First-principles data

crystal; functional; excess volume [Å]; specific resistance [fΩ m²]
Σ17(410) grain boundary in Cu with a vacancy at the loose site and substitutional S at the tight site; r2SCAN; 1.33; 0.739